Calculated properties

compound & case & method & Co-O bond length of the newly formed bond in the product [Å] \\
\hline
hydroxylated α-cristobalite SiO2(101) with 4.9 single silanols per nm² & reaction O-H* + Co(iPr-amd)2 → O-Co(iPr-amd)* + HiPr-amd (first ligand exchange; iPr-amd = N,N'-diisopropylacetamidinato), 1.63 nm² slab cell & r2SCAN+rVV10 & 1.86 \\